Compound	Space group	Method	Calculated direct–fundamental bandgap difference (optimally tuned hybrid functional) [eV]
AgVOF₄	#14	an optimally tuned hybrid (PBE-based, with a spin-orbit correction)	0.00
BaSrHfZrO₆	#216	an optimally tuned hybrid (PBE-based, with a spin-orbit correction)	0.00
Ga2AlTe3	C2/m	an optimally tuned hybrid (PBE-based, with a spin-orbit correction)	0.06
TiSnO₄	#113	an optimally tuned hybrid (PBE-based, with a spin-orbit correction)	0.00